{"formula": "cubic potassium tetrahydridoborate", "sg": "F-43m, no. 216", "xc": "WC", "directional harmonic mean hole mass ⟨1/mh*⟩⁻¹ [m0]": 1.452}
{"formula": "Li2 O6 W1 Zr1", "sg": "R3, no. 146", "case": "ε_biax = -1.5% in the (0001) plane, all other strains zero", "xc": "PBEsol", "directional harmonic mean hole mass ⟨1/mh*⟩⁻¹ [m0]": 2.136, "strain energy per atom [meV atom⁻¹]": 4.692, "avg. in-plane stress (+ = tension) [GPa]": -4.208}